Calculated properties

An O atom (bonded to 2 In and 1 Ga; 2.07 Å from the defect) at an O vacancy (charge +2; the missing O was bonded to 2 In and 1 Ga; nearest metals In at 1.9 Å, In at 2.5 Å, Ga at 2.7 Å, Ga at 3.4 Å and In at 3.8 Å) in amorphous InGaZnO4 of low density (4.75 g/cm³) was studied in LAK on r2SCAN geometries (remark: such values missed their lab check; a learned potential made the glass), where its C_Q(¹⁷O) equals 6.47 MHz.